crystal	symmetry	system	functional	theoretical direct band gap [eV]	measured
GaBr2Cl	P1	-	DFT (r2SCAN)	3.384	-
LaYMo2N6	Amm2	-1.5% biaxial strain in the (010) plane	HISS	2.189	-
NbSe2H	R3m	-	r²SCAN+rVV10	2.129	-
wurtzite BeTe	-	+2.4% biaxial strain in the (0001) plane, other dimensions held	hybrid DFT (HSE06)	3.254	unstrained BeTe (zinc blende, F-43m): smallest direct gap 4.1 eV (300 K, optical reflection)